First-principles data

Formula & Symmetry & System & Method & Remark & Work function [eV] \\
\hline
CaRhSn$_{2}$ & Cmcm & (001) facet, 11.2 Å film & r2SCAN+SOC & - & 4.12 \\
TiTaIr$_{2}$ & P4/mmm & (110) facet, 4.1 Å film & HISS & - & 4.47 \\
Pt$_{6}$Cu$_{5}$Sb & - & (001)-oriented slab, about 12 Å thick (on the ordered crystal's own axes), with Au for the outermost Cu & HSE12 & - & 5.42 \\
SrAu$_{2}$AgZn$_{2}$ & P$\bar{3}$m1 & (11$\bar{2}$0) facet, 8.9 Å film & HISS+SOC & - & 3.77 \\
EuNiSi$_{2}$ & Cmcm & (001) facet, 6.0 Å film & HSE & not the ground state & 3.97 \\
InSb2Te4 & R-3m & sheet, 2 layers & r2SCAN+D3(BJ) & - & 4.59 \\
Nb4Ni & Fmmm & (010) surface, 6.4 Å film & r²SCAN & - & 4.40 \\
AlB$_{7}$N$_{4}$P$_{4}$ & Cm & two-dimensional crystal, 1 layer & HSE06+D3(BJ) & doubtful: the k-mesh, or the interpolation on it, may be too coarse & 4.95 \\
LaRuIrP$_{2}$ & P4/nmm & (100) facet, 8.4 Å film & SOGGA & - & 3.86 \\
FeCo$_{2}$Al$_{3}$ & P4/mmm & (110) facet, 8.0 Å film & GGA-PBEsol & - & 4.83 \\
Mg$_{4}$Pd$_{5}$Cu & P4/mmm & (101) facet, 12.3 Å film & r²SCAN & - & 3.70 \\
Ca$_{2}$AgCu$_{2}$ & C2/c & (100) facet, 14.2 Å film & HSE & - & 2.71 \\
AuAg$_{4}$Al & Cmmm & (010) facet, 12.5 Å film & GGA-PBEsol & doubtful: the k-mesh, or the interpolation on it, may be too coarse & 4.45 \\
YPtAg & Cmcm & (010) surface, 19.0 Å film & BEEF-vdW & - & 2.88 \\
Zr$_{2}$N & I4$_{1}$/amd & (001) facet, 11.9 Å film & GGA-PBEsol & - & 3.26 \\
Zr$_{6}$N$_{5}$O & C2/m & (010) facet, 4.8 Å film & BLYP & - & 2.73 \\
L12 TaRh3 & Pm-3m & (111) surface, 13.3 Å film & r2SCAN+SOC & - & 4.95 \\
In4GaTe3Se2 & R-3m & (11-20) surface, 6.3 Å film & GGA-PBEsol & - & 4.58 \\
Au$_{5}$Cu & P$\bar{6}$2m & (10$\bar{1}$0) facet, 17.0 Å film & r²SCAN & - & 4.98 \\
Ir$_{2}$CoAl & - & (11$\bar{2}$0)-oriented slab, about 8 Å thick & BEEF-vdW & - & 4.80 \\
Sc4ZrRh5 & P4/mmm & (101) surface, 12.4 Å film & r2SCAN+SOC & - & 3.49 \\
Ni2AgIn2 & - & (11-20) film, about 9 Å thick, with Au for the outermost Ag & r²SCAN & - & 4.46 \\
Zr$_{6}$B$_{2}$CS$_{3}$ & C2/m & (100) facet, 15.0 Å film & GGA-PBEsol & - & 3.71 \\
YPtGa$_{4}$ & Cmcm & (110) facet, 12.2 Å film & r²SCAN & - & 3.80 \\